Calculated properties

interstitial Ir in amorphous SiBCN containing 8% H, E<sub>F</sub> = (E<sub>VBM</sub> + E<sub>CBM</sub>)/2
functional: PBEsol on r2SCAN geometries
remark: not checked against measurements; the glass is a bond-switching model; no lower charge was tried; the guest binds to a flaw of the glass in some cells
ground-state charge state: -1 e

bare GaN (11-20) surface, reaction B(C2H5)3(g) → B(C2H5)2* + C2H5* (dissociative adsorption; B(C2H5)2 goes to the N atom and C2H5 to the Ga atom) at two bonded surface atoms (bare Ga and bare N), A<sub>cell</sub> = 1.14 nm²
functional: r2SCAN+rVV10
ZPE correction to the activation energy relative to the adsorbed state: -0.03 eV
zero-point energy correction to the transition-state energy relative to the separated reactants: -0.02 eV
vibrational zero-point contribution to the adsorption energy ΔE<sub>ads</sub> in the pre-reaction complex: 0.01 eV
zero-point correction to the reaction energy from the separated reactants to the product: -0.02 eV

bixbyite In2O3 (Ia-3), Sn on In's site next to a vacancy of O, on the In site with 6 O neighbours at a mean 2.19 Å, net spin 0 μB at charge +3 and 1 μB at charge +2
functional: DD-r2SCAN
remark: one charge is never the lowest (negative U); the pair isn't bound at some charges; from an extrapolated curve; such values missed their lab check
Franck–Condon shift d<sub>FC</sub> in charge state +2, from the geometry of charge state +3: 0.55 eV
Huang–Rhys factor S for relaxation in charge state +2 from the geometry of charge state +3: 18

a-GaZnO (Ga:Zn = 1:2), Zn atom (with a share of the trapped electrons; neighbours O at 1.97, 2.00 and 2.03 Å; nearest metal Ga at 2.37 Å; 2.61 Å from the defect) at interstitial H (charge -1; as a hydroxyl; nearest metals Zn at 2.4 Å, Zn at 2.5 Å, Zn at 2.6 Å, Zn at 2.6 Å and Ga at 3.2 Å)
functional: r2SCAN
remark: such values missed their lab check; a learned potential made the glass; metals trap two of the electrons, and in HSE06 such forms are almost never as stable as charge +1; includes a lasting rearrangement of the glass
⁶⁷Zn quadrupole coupling C_Q (eQV_zz/h): 15.3 MHz
quadrupolar asymmetry parameter η<sub>Q</sub>: 0.74

Pt(111) (clean surface), O atom (in OH; bonded to H, and to Pt of the surface; accepting an H bond from O) of reacted H2O2 (split into 2 × OH (on Pt)), adsorbed at a surface density of 0.94 × 10¹⁴ per cm²
functional: RPBE ΔSCF on r2SCAN+rVV10 geometries
remark: not checked against measurements; other products may be lower
O 1s CLS (ref. O bonded to H and O in gaseous H<sub>2</sub>O<sub>2</sub>, work function of the adsorbate-free surface added): -5.35 eV

clean InN(11-20), reaction C3H8(g) → CH(CH3)2* + H* (dissociative adsorption; CH(CH3)2 goes to the In atom and H to the N atom) at two bonded surface atoms (bare In and bare N), 1.40 nm² cell
functional: r2SCAN+rVV10
remark: this method missed its lab check on barriers; the saddle covers only part of the step
activation energy from the adsorbed state: 1.27 eV
ΔE‡ measured from the infinitely separated reactants: 0.76 eV

β-Si3N4(0001) with 6.0 NH2 and 6.0 NH per nm², band of the Si-N stretch of NH bonded to Hf and Si (one mode per cell) at the reacting site after the step N-H* + Hf(MeCp)2Me(OMe) → N-Hf(MeCp)2(OMe)* + CH4, 1.5 nm² cell
functional: rev-vdW-DF2
remark: such values missed their lab check in r2SCAN+rVV10; the product may have lower forms
harm. freq.: 852 cm⁻¹

non-crystalline In–Ga–Zn oxide with [In]:[Ga]:[Zn] = 1:4:1, O atom (bonded to 1 In and 2 Ga at 1.93 to 2.14 Å), defect-free, melt-quenched sample 5
functional: HSE06 on r2SCAN geometries
remark: such values missed their lab check; a learned potential made the glass
C_Q(¹⁷O): 5.89 MHz

α-cristobalite SiO<sub>2</sub>(101) with 4.9 single Si-OH groups per nm², reaction O-Co(iPr-amd)* + NH3 → O-Co(NH2)* + HiPr-amd (co-reactant's ligand exchange; following O-H* + Co(iPr-amd)2 → O-Co(iPr-amd)* + HiPr-amd; the grafted Co is bonded to one O and one OH of the surface; iPr-amd = N,N'-diisopropylacetamidinato), in-plane supercell area 1.63 nm²
functional: r2SCAN+rVV10
remark: this method missed its lab check on barriers; a barrierless path may exist; the reference surface isn't in its lowest form; the reference surface relaxed to a lower form
activation energy from the adsorbed state: 0.70 eV
ΔE‡ measured from the infinitely separated reactants: -0.31 eV
activation energy of the reverse reaction starting from the adsorbed products: 0.25 eV
E<sub>a</sub>,overall incl. desorption (largest energy increase from any state to a later one): 2.13 eV

H-terminated Si(110) (apart from the reaction site), band of the Ge-Si stretch of SiH2 bonded to Cl and Ge (one mode per cell) at the reacting site after the step SiH2Cl2(g) → SiH2Cl* + Cl* (at two bonded surface atoms (bare Ge and bare Ge)), 1.3 nm² per periodic cell
functional: PBEsol
remark: the product may have lower forms; less sure, as it couples to atoms that were held
harm. freq.: 330 cm⁻¹

non-crystalline In–Ga–Zn oxide with [In]:[Ga]:[Zn] = 3:1:1, O atom (bonded to 2 In, 1 Ga and 1 Zn; 3.55 Å from the defect) at interstitial H (charge -1; as a hydroxyl; nearest metals In at 2.6 Å, Zn at 2.8 Å, In at 2.8 Å, In at 2.9 Å and In at 3.0 Å)
functional: HSE06 on r2SCAN geometries
remark: such values missed their lab check; a learned potential made the glass; it may ionize in a larger cell; metals trap two of the electrons, and in HSE06 such forms are almost never as stable as charge +1; includes a lasting rearrangement of the glass
C_Q(¹⁷O): -2.33 MHz

Si(SiH<sub>3</sub>)<sub>3</sub>-Br + HF<sub>2</sub>⁻ (Si-Br cleavage in water, cluster model of halogen-etched Si), associative pathway, 2 additional explicit waters, etchant concentration 1 mol/L
functional: ωB97M-V/SMD//B3LYP-D4
remark: this method missed its lab check; no saddle was found, so a constrained structure stands in for it
Gibbs free energy change at 25 °C from the separated reactants to transition state 1 (Si-F bond-forming step): 28.9 kJ mol⁻¹
G(TS2) − G(separated reactants) for the Si–Br bond-breaking step at 25 °C: -22.0 kJ mol⁻¹

P/Ti<sub>5</sub>Si<sub>3</sub>(0001) (Si–Ti-terminated surface), 2.1 P atoms per nm², energetically preferred site
functional: rev-vdW-DF2
height h of P above the top atoms of the bare surface: 1.44 Å
shortest P–Ti distance: 2.35 Å
shortest P–Si distance: 2.45 Å
P Bader charge: -1.05 e

Ru(0001), with a full layer of H in fcc hollows, C atom (in a molecule with no bond to the surface; bonded to 3 H and N; one of 4 alike) of intact adsorbed SiMe2(NMe2)2, coverage 0.99 per nm²
functional: RPBE ΔSCF on r2SCAN+rVV10 geometries
remark: not checked against measurements; at best metastable, as a reacted form is lower
work-function-corrected C 1s BE shift (adsorbate-free surface Φ added) relative to C bonded to 3 H and N in gas-phase Me2Si(NMe2)2: -0.84 eV

zinc-blende AlAs (F-43m), Ti on Al's site, net spin 1 μB at charge 0 and 2 μB at charge -1
functional: DD-r2SCAN
remark: such barriers missed their lab check, and real ones can be far lower
ΔE<sub>b</sub> for electron capture, q = 0 (classical, from potential energy curves along the configuration coordinate): 0.43 eV
Marcus barrier for electron capture in charge state 0: 0.37 eV

IrSi (Pnma, orthorhombic), MnP prototype, b < a < c setting, [001] tensile loading, other stresses relaxed to zero
functional: r2SCAN
volume strain ε<sub>V</sub> in tension at ε = 1%: 0.1 %
volume strain ε<sub>V</sub> in tension at ε = 2.5%: 0.3 %
volume strain ε<sub>V</sub> in tension at ε = 5%: 0.6 %
volume strain ε<sub>V</sub> in tension at ε = 7.5%: 1.1 %
volume strain ε<sub>V</sub> in tension at ε = 10%: 1.6 %
volume strain ε<sub>V</sub> in tension at ε = 12.5%: 2.2 %

Os (P6<sub>3</sub>/mmc, hexagonal), Nb dissolved
functional: PBEsol on r2SCAN geometries
remark: the same calculation in r2SCAN missed its lab check on differences between solutes
equilibrium vacancy-mechanism diffusion activation energy Q, measured from its lowest-energy site: 6.53 eV

amorphous-phase ZrSiO<sub>4</sub>, reaction Si-O + NH3 → Si-NH2 + H-O of one molecule with one Si-O bond, scission of a representative 1.64 Å bond, with 4 O around the attacked silicon and 2 Si subtending 120° at the leaving oxygen
functional: rev-vdW-DF2 on r2SCAN+rVV10 geometries
remark: barely checked against measurements; a learned potential made the glass; other bonds change too; probably about 0.2 eV too low, to judge by coupled cluster on molecules; the search is unsure in glasses with a metal; the highest of 2 saddles; includes the molecule's move from another atom, where it may react more easily
reaction barrier measured from the molecule's most stable state beside the bond: 2.35 eV

4H-SiC (P6<sub>3</sub>mc, hexagonal), boron substituting for silicon adjacent to gallium substituting for silicon, ground-state structure at each charge state q
functional: r2SCAN
remark: not checked against measurements
(0/-) defect level above the top of the valence band: 0.33 eV
pressure dependence of the (0/-1) level above E<sub>V</sub>, d(E<sub>T</sub> − E<sub>V</sub>)/dP: -2 meV/GPa
d[E<sub>C</sub> − ε(0/-1)]/dP: 4 meV/GPa

zinc blende AlN with Ca on 25% of the cation sites and Ge on 25% of the cation sites, stress-free, one quasi-random Al24Ca12Ge12N48 cell
functional: r2SCAN+rVV10
remark: not checked against measurements
lattice parameter a: 4.593 Å

monoclinic ZrO<sub>2</sub>, chlorine substituting for oxygen adjacent to tantalum substituting for zirconium, charge +1, spin 1/2, on the O site with 3 Zr at a mean 2.09 Å, about C1 symmetry, nucleus: Zr with 7 O at 2.04 to 2.25 Å, 3.34 Å from the atom with the most spin
functional: HSE06
remark: not checked against measurements
quadrupolar coupling constant of ⁹¹Zr: -26.8 MHz
electric field gradient asymmetry parameter: 0.24

potassium-doped HfO<sub>2</sub>, monoclinic P21/c polymorph, 6.25% cation-site substitution, 4.69% of O sites vacant as compensation, zero stress, one Hf<sub>30</sub>K<sub>2</sub>O<sub>61</sub> special quasirandom structure (SQS)
functional: r2SCAN+rVV10
remark: not checked against measurements
tr(ε<sub>∞</sub>)/3: 4.43

single Si atom on free-standing monolayer h-BN with a four-atom hole (one N and its three neighbours) whose 6 edge atoms are each terminated by one H
functional: HSE06-D3(BJ) on r2SCAN+rVV10 geometries
remark: r2SCAN+rVV10 missed the one such barrier measured; partly strain, at r2SCAN+rVV10's lattice constant
ΔE from the free atom to the saddle point for through-sheet diffusion: 0.30 eV
energy at the transition state for passing through, with respect to adsorption on the pristine sheet: 1.08 eV

amorphous-phase As<sub>2</sub>Se<sub>3</sub>, one HF molecule, most stable location in one simulation box, center-to-nearest-atom distance in undisturbed glass: 2.96 Å, shortest contact: H···Se 2.20 Å
functional: PBE0-D3(BJ) on r2SCAN+rVV10 geometries
remark: not checked against measurements; a learned potential made the glass
solution energy E<sub>sol</sub> (gas-phase reference, negative = bound): -0.49 eV

bilayer of H-WSeTe (Se-W-Te from the bottom) on H-WSeTe (Te-W-Se from the bottom) in AbA BcB stacking, atomic planes listed from the bottom, A/B/C for anions and a/b/c for cations
functional: r2SCAN+rVV10
remark: not checked against measurements
VBM at Γ relative to the vacuum level above: -4.323 eV
share of the VBM partial charge density in layer 1 from the bottom: 47 %
share of the VBM partial charge density in layer 2 from the bottom: 53 %
vacuum-aligned CBM at K (top-side vacuum reference): -3.364 eV
layer 1 character of the conduction-band minimum (bottom layer = 1): 100 %
layer 2 character of the conduction-band minimum (bottom layer = 1): 0.00 %

O diffusion along the coincidence-site-lattice interface between Mo(110) and N-terminated TiN(111), 14:13 supercell match, relative rotation 0.8°, with the strain (0.2% and -2.7%) applied to TiN
functional: r2SCAN
remark: this method missed its lab check; an idealized interface
sum of migration energy along [-111] and any defect formation energy: 1.88 eV
sum of migration energy along [1-12] and any defect formation energy: 1.88 eV

gas-phase ligand exchange TiCpCl3 + AlH3 → TiHCl3 + AlH2Cp
functional: transition-state theory with Eckart tunneling on PBE0-D3(BJ)//ωB97X-D3(BJ)
remark: not checked against measurements; in ωB97M-V at 300 °C it's limited by the products' separation, so only an upper bound; one step's saddle wasn't found in DFT
log10 of the high-pressure-limit rate constant (cm³ molecule⁻¹ s⁻¹) at 100 °C: -23.4
log10 of the high-pressure-limit rate constant (cm³ molecule⁻¹ s⁻¹) at 200 °C: -20.1
log10 of the high-pressure-limit rate constant (cm³ molecule⁻¹ s⁻¹) at 300 °C: -18.0
log10 of the high-pressure-limit rate constant (cm³ molecule⁻¹ s⁻¹) at 400 °C: -16.7

silicon vacancy close to the Si(111)/Si<sub>3</sub>N<sub>4</sub> interface, 3.7 Å deep on the Si side of interface 1, 4 Si bonds at the site
functional: HSE06
remark: one site in one model; the defect moves or rebonds away from this site
integrated spin density in charge state +1: 1 μB
shortest distance between Si atoms on opposite sides of the vacancy, charge state +1: 3.17 Å
largest Hirshfeld atomic magnetic moment, on Si, in charge state +1: 0.48 μB

polar orthorhombic HfO<sub>2</sub> (space group 29) with cation-site Er at 6.25% and compensating O vacancies on 1.56% of the O sublattice, film orientation (111), biaxial strain +2%, one Hf<sub>30</sub>Er<sub>2</sub>O<sub>63</sub> SQS, switching path: uniform, polar ↔ spacer layer swap
functional: r2SCAN+rVV10
remark: another path to the same state is lower; 4f levels left out
volume per cation at the transition state: 35.60 Å³
computed band-gap energy (at the transition state): 4.01 eV

the reaction SiH3N(CH3)2* → SiH2N(CH3)2* + H* on Si-terminated NbSi2(10-12) precovered with 13.7 Si per nm², 1.53 nm² cell
functional: RPBE//rev-vdW-DF2
remark: the layer has a lower arrangement that the search missed; the barrier may be too high, as the path starts above the reactants' lowest state
E<sub>TS</sub> relative to the gas-phase reactant: 0.78 eV

Si<sub>2</sub>H<sub>6</sub>(ads) → 2 SiH<sub>3</sub>(ads) on Mo<sub>3</sub>Si(110) (Si-terminated) with a preadsorbed Br coverage of 7.4 nm⁻², slab cell with a surface area of 1.35 nm²
functional: harmonic transition-state theory on r2SCAN+rVV10//rev-vdW-DF2
remark: the same calculation in rev-vdW-DF2 missed its lab check on clean surfaces' barriers; the saddle has no imaginary mode on a rigid slab; the layer rearranges into a higher form than its reference, and a lower one may exist; the saddle is mainly another motion than the bond's breaking
log10 k<sub>fwd</sub> (s⁻¹) at 200 °C: -26.5
log10 k<sub>fwd</sub> (s⁻¹) at 300 °C: -20.3
log10 k<sub>fwd</sub> (s⁻¹) at 400 °C: -15.9
log₁₀ of the reaction probability per gas-surface collision at 300 °C, without blocking by the layer: -32.8

gas-phase dissociative ionization e⁻ + Co(vtms)(CO)2(NO) → Co(CO)2(NO)⁺ + SiMe3(vinyl) + 2 e⁻, vtms: vinyltrimethylsilane
functional: ωB97M-V//ωB97X-D3(BJ)
remark: not checked against measurements; far from the other functionals; spin-contaminated
reaction threshold energy from thermochemistry at 0 K: 8.31 eV